LDA run on zinc-blende mercury sulfide (remark: doubtful: it includes the strain energy of another functional's geometry) finished: E − E(P3221) = -13.88 meV per atom